compound & space group & case & method & remark & result & expt. \\
\hline
La3PAs2 & Immm & - & r2SCAN+SOC & - & mean atomic volume 29.2 Å³ per atom & - \\
Zn3Cu & Pmmm & - & PET-OMAD-S (machine-learned potential) & - & E_form -0.07 eV/atom & Zn3Cu (phase not stated): formation enthalpy = -33.5 kJ/mol, or -0.0867 eV/atom (298 K) \\
CsTlZrF6 & P312 & - & DFT (PBEsol) & without LO-TO splitting & ω_max(Γ) 555 1/cm & - \\
ZrTiPbO2 & Cmcm & - & PBEsol+DMFT & - & maximum long-time d-shell magnetic moment in the paramagnetic phase 0.898 μB; highest instantaneous on-site magnetic moment of the d electrons 1.622 μB; QP mass enhancement 2.303 & - \\
barium gallate (BaGa2O4) & P21 & - & DFT (PBEsol) & without LO-TO splitting & ω_max(Γ) 765 1/cm & - \\
TiRhCuGa & F-43m & - & DFT (PBEsol) & - & average DOS within approximately ±0.2 eV of the Fermi level 0.811 states/eV per atom; Fermi-surface average of v_F 2.799 10⁵ m/s; G_VRH 36.73 GPa; Young's modulus (Voigt–Reuss–Hill average) 103.2 GPa; C11 195.0 GPa; C12 175.7 GPa & - \\
In2Ga5P4As3 & Cm & - & PET-OMAD-S (machine-learned potential) & - & θ_D from the mean sound velocity 321.6 K & - \\
ZrSiC2 & P63mc & -2.25% biaxial strain in the (0001) plane, other dimensions held & HSE06 hybrid DFT & - & calculated band gap 1.46 eV & - \\
Cs2KNaOI2 & Immm & ε_biax = -2.4% in the (001) plane & r2SCAN meta-GGA & - & unit-cell parameter a 4.727 Å; cell length b 5.656 Å; c-axis lattice parameter 19.16 Å; volumetric mass density 3.874 g/cm3; mean nearest-neighbor separation 2.899 Å; shortest O–neighbor distance in the first coordination shell 2.364 Å & - \\
RbBaSrO6Br & R3m & using the RbBaSrO6I cell parameters & DD-r2SCANH & - & calculated band gap 4.30 eV & - \\
Ru2AlNi & Pmm2 & - & DFT-LDA & doubtful: it includes the strain energy of another functional's geometry & E_form -0.20 eV/atom & - \\
Ba2ScAuO4 & P4/mmm & - & MACE-MPA-0 (machine-learned potential) & - & E_form -2.61 eV/atom & - \\
Sc3B4 & Immm & - & DFT (PBEsol) & - & K_0 135 GPa & - \\
Sc4TiN4 & I4/m & - & DFT (PBEsol) & - & lowest optical phonon frequency at Γ (imaginary shown as negative) 244.5 1/cm; basal-plane resistivity due to electron-phonon scattering at room temperature 21.71 uOhm cm; c-axis ρ_e-ph at room temperature 35.45 uOhm cm; λ_ep 0.244; electronic mean free path at room temperature 8.683 nm & - \\
Ga4P2AsSb & P-4m2 & - & PET-OMat-S (machine-learned potential) & - & K_0 61 GPa & - \\
cristobalite-type boron phosphate & - & - & HSE03 & - & calculated band gap 9.25 eV & - \\
Cs2RbKCl4 & P2/m & - & PBEsol+D3(BJ) & - & mean atomic volume 35.0 Å³ per atom & - \\
Y2RuZn2 & I4/mmm & using the Sc2RuZn2 cell parameters & HSE06 hybrid DFT & - & average DOS within approximately ±0.2 eV of the Fermi level 0.271 states/eV per atom & - \\
VCo2Zn & P4/mmm & +4.5% [110]/[001] shear strain & PET-OMat-S (machine-learned potential) & - & strain energy 6.686 meV per atom; shear stress 4.017 GPa & - \\
Cu2InScO4 & C2/m & - & DFT-LDA & - & mean atomic volume 12.9 Å³ per atom & - \\
La2BiO2 & I4/mmm & ε_biax = +1.6% in the (001) plane & v2-sregTM & - & average DOS within approximately ±0.2 eV of the Fermi level 0.168 states/eV per atom & - \\
V4ZnC2Sb & P-6m2 & - & DFT-LDA & - & mean atomic volume 12.1 Å³ per atom & - \\
BaBiSbO6 & P312 & - & r2SCAN meta-GGA & - & E_form -1.78 eV/atom & - \\
KRb3Sr4Bi4 & I4mm & - & MACE-MPA-0 (machine-learned potential) & - & E_form -0.66 eV/atom & - \\
Sc2RuCo & P4/mmm & - & DFT (PBEsol) & without LO-TO splitting & ω_max(Γ) 321 1/cm & - \\
Sr2RuRhFe2Si4 & C222 & - & DFT-LDA & - & average DOS within approximately ±0.2 eV of the Fermi level 0.615 states/eV per atom & - \\
In2Ga4TeS3Se2 & Cm & - & r2SCAN+D3(BJ) & - & volumetric mass density 4.666 g/cm3; mean nearest-neighbor separation 2.430 Å; unit-cell parameter a 16.96 Å; cell length b 3.815 Å; c-axis lattice parameter 10.23 Å; angle β between the conventional lattice vectors a and c 106.9 degrees & - \\
Au3Ag & P-6m2 & - & RPA@r2SCAN & - & E_form -0.02 eV/atom & - \\
RbAlTe2 & C2/c & using the CsAlTe2 cell parameters & vdW-DF3-opt1 & - & calculated band gap 1.71 eV & - \\
GaBr2I & P-1 & at 8 GPa & BEEF-vdW & - & mean atomic volume 27.1 Å³ per atom & - \\
Sn4CGe3 & Amm2 & - & PET-OMAD-S (machine-learned potential) & without LO-TO splitting & ω_max(Γ) 470 1/cm & - \\
V3PdCu & Fmm2 & - & SevenNet-0 (machine-learned potential) & - & mean atomic volume 13.4 Å³ per atom & - \\